Simulation summary

r2SCAN+D3(BJ) predicts that C6H4ClNO (P21) has a d_min(N–first shell) of 1.220 Å and a d_max from N to its first coordination shell of 1.220 Å.